Calculated properties

We ran ωB97M-V without VV10//ωB97X-D3(BJ) on gaseous AuI2 (name: gold diiodide) and found that its net dipole moment is 0.00 D.

When gaseous Mo(OH)4 (name: tetrahydroxomolybdenum) is calculated with ωB97M-V without VV10//ωB97X-D3(BJ), the net dipole moment is 2.26 D.

When gaseous SiMe2Br (name: bromodimethylsilicon) is calculated with ωB97M-V without VV10//ωB97X-D3(BJ), the net dipole moment is 2.19 D.

When gaseous BCl(OEt) (name: chloro(ethoxo)boron) is calculated with ωB97M-V without VV10//ωB97X-D3(BJ), the net dipole moment is 2.79 D.

When the Si–Pd pair (neutral atoms, isolated) (lowest-energy state found, μ > 0 for Pd(δ+) polarity) is calculated with scalar-relativistic r²SCAN, the dipole moment function μ(R) at R = 0.5 Å is 0.50 D, the dipole moment function μ(R) at R = 0.6 Å is 3.64 D, the dipole moment function μ(R) at R = 0.7 Å is 2.08 D, the dipole moment function μ(R) at R = 0.8 Å is 2.21 D, the dipole moment function μ(R) at R = 0.9 Å is 4.38 D and the dipole moment function μ(R) at R = 1 Å is 3.28 D.

When an isolated pair of neutral Al and Tc atoms (lowest electronic state found, positive if the Tc end is positive) is calculated with scalar-relativistic r²SCAN, the dipole moment function μ(R) at R = 0.5 Å is 4.61 D, the dipole moment function μ(R) at R = 0.6 Å is 5.13 D, the dipole moment function μ(R) at R = 0.7 Å is 3.23 D, the dipole moment function μ(R) at R = 0.8 Å is 1.94 D, the dipole moment function μ(R) at R = 0.9 Å is 0.88 D and the dipole moment function μ(R) at R = 1 Å is 0.74 D.

When the Ti–Co pair (neutral atoms, isolated) (lowest-energy state found, μ > 0 for Co(δ+) polarity) is calculated with scalar-relativistic r²SCAN, the dipole moment function μ(R) at R = 1.1 Å is -3.07 D, the dipole moment function μ(R) at R = 1.2 Å is -1.44 D, the dipole moment function μ(R) at R = 1.3 Å is -1.71 D, the dipole moment function μ(R) at R = 1.4 Å is -1.84 D, the dipole moment function μ(R) at R = 1.5 Å is -1.94 D and the dipole moment function μ(R) at R = 1.6 Å is -2.00 D.

We ran ωB97M-V without VV10//ωB97X-D3(BJ) on gaseous SbO2F (name: fluorodioxoantimony) and found that its net dipole moment is 0.04 D.